First-principles data

Formula	Case	Method	Remark	NQCC C_Q for ¹⁷O [MHz]
amorphous InGaZnO₄	O atom (bonded to 2 In and 2 Ga at 1.98 to 2.22 Å), undefected host, quenched structure no. 4	LAK on r²SCAN geometries	such values missed their lab check; a learned potential made the glass; the sign means little, as η is near 1	-1.21